formula, space group, case, theory, remark, result
TiRhPdGa, I-4m2, "Pb substituting for Ga, 1 in 8", HSE06, -, substitution energy 1.98 eV
Sc-Pt-Ag compound ScPt₂Ag, "I4/mmm, tetragonal", "neutral platinum vacancy, 32-atom simulation cell", r2SCAN+rVV10, -, electronic density of states near the Fermi level (within about 0.4 eV) 0.348 states/eV per atom
Ru-Zn-Cd compound RuZn₄Cd₂, "I4/mmm, tetragonal", -, PBEsol, -, average volume per atom 16.5 A^3/atom
tantalum sulfide TaS₅, "P2₁/m, monoclinic", "two-dimensional (2D) nanosheet, thickness 1 layer", r2SCAN, doubtful: it includes the strain energy of another functional's geometry, enthalpy of formation -0.55 eV per atom